formula  symmetry  case  functional  remark  ⁴⁷Ti isotropic hyperfine coupling constant [MHz]  axial component of the ⁴⁷Ti hyperfine tensor, (A∥ − a_iso)/2 [MHz]  nuclear quadrupole coupling constant CQ of ⁴⁷Ti [MHz]  η  Voronoi spin population of the atom [electrons]  l = 1 component of the spin population in the atom's PAW sphere [electrons]
rutile TiO2  P42/mnm  vacancy of Ti, charge -1, spin 1/2, about C1 symmetry, nucleus: Ti with 6 O at 1.77 to 2.14 Å, 2.88 Å from the atom with the most spin  DFT-HSE06  this charge is never the stable one; the state is in doubt  1.80  -0.17  -35.0  0.49  -0.001  -0.001